DFT results

- RuSi2Se2 (space group P21/c): r²SCAN r2SCAN-calculated ε_inf 16.64
- KBaHfNbO6 (space group F-43m): r²SCAN r2SCAN-calculated ε_inf 4.73
- CuGaSi2P4 (space group I-42m): r²SCAN r2SCAN-calculated ε_inf 10.97
- AlP3N6 (space group Ia-3): r²SCAN r2SCAN-calculated ε_inf 6.50
- potassium metagallate (space group Pna21): r²SCAN r2SCAN-calculated ε_inf 2.93
- Tl2Mg3Te4 (space group Ibam): r²SCAN r2SCAN-calculated ε_inf 6.94
- ordered BeTe0.5Se0.5 (space group P-4m2): r²SCAN r2SCAN-calculated ε_inf 6.28